DFT results

Within HISS, AgIn<sub>3</sub>La<sub>2</sub>S<sub>8</sub> (Imm2) is found to have a directional harmonic mean hole mass ⟨1/m<sub>h</sub>*⟩⁻¹ of 1.207 m0 and an E<sub>mix</sub> (ref. La<sub>5</sub>AgS<sub>8</sub> and In<sub>5</sub>AgS<sub>8</sub>, both F-43m) of 70.39 meV/atom.

GeMgN<sub>2</sub> (P3m1) was studied in rMGGAC (remark: doubtful), where its directional harmonic mean hole mass ⟨1/m<sub>h</sub>*⟩⁻¹ equals 0.766 m0.

AlGaInSb<sub>3</sub> (Cc) was studied in LDA, where its directional harmonic mean hole mass ⟨1/m<sub>h</sub>*⟩⁻¹ equals 0.073 m0.

Within HSE06, In<sub>2</sub>CH<sub>2</sub> (P-3m1) (remark: doubtful) is found to have a directional harmonic mean hole mass ⟨1/m<sub>h</sub>*⟩⁻¹ of 0.295 m0.

Ga<sub>3</sub>N<sub>5</sub>Y<sub>2</sub> (Imm2) was studied in rev-vdW-DF2, where its directional harmonic mean hole mass ⟨1/m<sub>h</sub>*⟩⁻¹ equals 0.806 m0.

Within r²SCAN+D3(BJ), O<sub>8</sub>Sc<sub>4</sub>Sn (C2/m) (remark: doubtful) is found to have a directional harmonic mean hole mass ⟨1/m<sub>h</sub>*⟩⁻¹ of 4.240 m0.

Ca3GaAsO3 (P63/mmc) was studied in r2SCAN, where its directional harmonic mean hole mass ⟨1/m<sub>h</sub>*⟩⁻¹ equals 0.648 m0.

Be<sub>2</sub>F<sub>3</sub>H (C2) was studied in r2SCAN, where its directional harmonic mean hole mass ⟨1/m<sub>h</sub>*⟩⁻¹ equals 1.956 m0, its largest normal-mode wavenumber at the simulation cell's Brillouin-zone center equals 2008 cm-1 and its E<sub>mix</sub> (ref. BeH<sub>2</sub> and BeF<sub>2</sub>, both I-42d) equals 28.69 meV/atom.